RhCl(CO)₂···Si(CH₂CHCH₂)(CH₃)₃ product complex formed by gas-phase ligand exchange between Rh(CH₂CHCH₂)(CO)₂ and SiCl(CH₃)₃, 2S+1 = 1 by ωB97X-D3(BJ) → Rh–C distance (bond broken in the reaction) 2.27 angstrom, MBO(Rh–C) for the bond broken during the reaction 0.83, Si–Cl distance (bond broken in the reaction) 4.76 angstrom, MBO(Si–Cl) for the bond broken during the reaction 0.00, Rh–Cl distance (bond formed in the reaction) 2.32 angstrom, Mayer bond order of the new Rh–Cl bond made by the reaction 0.76
gas-phase EtCp protonolysis (EtCp)Rh(CO)2 + PH₃ → Rh(PH₂)(CO)₂ + EtCpH, EtCpH: 1-ethylcyclopentadiene by ωB97X-D3(BJ) → reacting Rh-C bond length in reactant 1 2.22 angstrom, MBO(Rh–C) for the reacting bond in the first reactant 1.67, Hirshfeld partial charge on the Rh atom of the first reactant 0.21 e, internuclear distance of the reacting H–P bond in the second reactant 1.42 angstrom, second-reactant Mayer bond order for the H–P bond that undergoes reaction 0.98